With r2SCAN+U, we obtain for EuLiN (space group P42/mmc, no. 131) (U: 6.4) a mean atomic volume in Hubbard-U-corrected r2SCAN of 17.26 Å3/atom, a J_1 (r2SCAN+U, FM positive) of 6 meV, a r2SCAN+U sum of exchange constants over all neighbours of a spin of 18.2 meV and a θ_CW (r²SCAN+U) of 90 K.